Computed values

compound  space group  system  functional  remark  result
monoclinic Cl2FRb  No. 8  O incorporated on the F sublattice (O_F), 1 of 9 replaced  hybrid DFT (HSE06)  -  ΔE_sub 2.8 eV
trigonal CuIr4RuW2(11-20) surface  No. 156  film thickness 6.8 Å  SG4  -  work function 4.5 eV
tetragonal Ba2LaO4RuS2  No. 139  -  hybrid DFT (HSE06)  not the ground state; doubtful: it includes the strain energy of another functional's geometry  E_form -2.0 eV per atom
monoclinic MoS4V  No. 12  nanosheet, 1-layer-thick film  rev-vdW-DF2  -  average DOS within approximately ±0.2 eV of the Fermi level 0.563 states/eV per atom
tetragonal Ge2Mn2Zr(100) surface  No. 139  film thickness 7.5 Å  DFT-PBEsol  -  net magnetization 0.8 Bohr magnetons per atom
YFeO3 orthoferrite(100) surface  -  film thickness 8.3 Å  hybrid DFT (HSE06)  doubtful: the run may have ended in a false, metastable or unconverged electronic or spin state  highest spin moment of any atom 3.945 μB
tetragonal BaP2Pt2  No. 139  neutral antisite P on the Pt sublattice (P_Pt), relative to the pure elements, supercell of 25 atoms  r²SCAN-L  doubtful: it includes the strain energy of another functional's geometry  formation energy 0.5 eV
Al2Mo2Ti  -  (100)-cut slab, ≈10-Å-thick layer, indices in the ordered crystal's lattice basis  BEEF-vdW  -  theoretical energy band gap 0.0 eV
tetragonal AsBaPRu2  No. 107  -  DFT (r2SCAN)  -  unit cell dimension a 4.090 Å; unit cell dimension c 12.37 Å
orthorhombic ordered Mg0.25Zn0.75Se0.75Te0.25  No. 38  neutral vacant Mg site (Va_Mg), relative to the pure elements, supercell of 32 atoms  hybrid DFT (HSE06)  doubtful: it includes the strain energy of another functional's geometry  formation energy 5.4 eV
cubic Co3RuV4  No. 229  -  DFT-PBEsol  -  V/N 12 Å³/atom
Ca8MgZn5  Amm2  -  MACE-MPA-0 (machine-learned potential)  -  E_form -0.1 eV per atom
Ruddlesden-Popper Ba2O4Zr  No. 139  H incorporated on the O sublattice (H_O) (next to 2 Zr), 1 of 20 replaced  hybrid DFT (HSE06)  -  ΔE_sub 5.9 eV
alpha-tin monoxide  -  C incorporated on the O sublattice (C_O), 1 of 16 replaced  DFT (LDA)  doubtful: the average over energy may be far from the value at the Fermi level itself, and can even change the other way  average DOS within approximately ±0.4 eV of the Fermi level 0.118 states/eV per atom
orthorhombic Ag8In5Ni  No. 38  Zn incorporated on the In sublattice (Zn_In) (site 2 of 5), 10% Zn substitution  DFT (r2SCAN)  -  average DOS within approximately ±0.4 eV of the Fermi level 0.330 states/eV per atom
rhombohedral Hf2N3NbZr  No. 160  -  DFT (r2SCAN)  -  E_form -1.4 eV per atom